First-principles data

Crystal & Symmetry & Case & Functional & Remark & Full width at half maximum of the emission band at 0 K for hole capture at charge 0 [eV] \\
\hline
monoclinic HfO$_2$ & P2$_1$/c & point defect P$_{\mathrm{Hf}}$, net magnetization 0 μB (q = +1), 1 μB (q = 0), metastable geometry for q = 0 & HSE06 & one charge is never the lowest (negative U); the host also self-traps holes; such values missed their lab check & 0.54 \\